DFT results

GLLB-SC gives Hg2ZnTe3 in C2 an electron band mass of 0.25 m0.
PBEsol predicts that YScN2 in P-4m2 has an electron band mass of 0.75 m0.
LDA gives Ca2ZrTiO6 in I4/m (remark: doubtful) an electron band mass of 0.92 m0.
LDA gives YScInN3 in P3m1 (-3% uniaxial strain along [0001]) an electron band mass of 0.49 m0.
TPSS predicts that In3AlN4 in Cm (+1.5% biaxial strain in the (001) plane) (remark: doubtful: the gap is so narrow that the bands may be inverted) has an electron band mass of 0.04 m0.
vdW-DF2 gives Mg3HgSTe3 in Pmm2 an electron band mass of 0.16 m0.
PBE predicts that Zn2ZrTiO6 in C2/m (-1% biaxial strain in the (001) plane) has an electron band mass of 1.23 m0.
LDA predicts that hexagonal GeSb2Te4 in R-3m (remark: doubtful: the gap is so narrow that the bands may be inverted) has an electron band mass of 0.11 m0.